Co3Hf4Rh in #166
functional: r²SCAN
density of states at the Fermi level: 0.41 per eV per atom

Cs4TlCa3F12 in Im-3m
functional: r²SCAN
Tl spin moment magnitude (with SOC): 0.23 Bohr magnetons

C3H3NOS2 in #14
functional: r²SCAN+rVV10
mh at 19° to the (100) plane normal: 3.5 m_e
b-axis hole effective mass: 6.3 m_e
hole effective mass at 19° from the c axis: 9.6 m_e

Sr2Cu6Zn3 in R-3c
functional: r²SCAN
ρλ along the worst axis: 14.7 ×10⁻¹⁶ Ω m²

BiBO3 in P2/c
functional: r²SCAN
minimum boron–oxygen bond distance d_min: 1.36 Å
minimum bismuth–oxygen bond distance d_min: 2.28 Å

calcium titanium trioxide in #74
functional: r²SCAN
minimum titanium–oxygen bond distance d_min: 1.95 Å
minimum calcium–oxygen bond distance d_min: 2.32 Å

Bi6MoO12 in R-3
functional: HSE06
calculated energy gap: 2.70 eV

B6Nb2Ta in #191
functional: r²SCAN
hyperbolic spectral bandwidth Δ(ħω): 0.00 eV
mean interband ε″ (800–2500 nm): 27

cobalt digermanide in #12
functional: r²SCAN
unscreened free-electron (Drude) plasma energy: 3.85 eV
lowest bare plasma energy over all polarisations: 2.65 eV
position of the lowest plasmon resonance: 19.43 eV
fraction of incident sunlight absorbed by an opaque specimen: 47 %
luminous transmittance T_lum for a 10 nm thin film: 18 %
hyperbolic spectral bandwidth Δ(ħω): 0.00 eV

C8H6EuNO8 in P-1
functional: r²SCAN+rVV10
opposite-spin valence band edge below the VBM: 0.16 eV
energy of the other spin channel's band edge above the conduction band minimum: 2.67 eV

Ga3LaNi in #107
functional: r²SCAN
E_form: -0.67 eV/atom

La4NSn2 in #139
functional: r²SCAN
R at λ = 450 nm: 40 %
R at λ = 550 nm: 39 %
R at λ = 633 nm: 39 %
R at λ = 650 nm: 38 %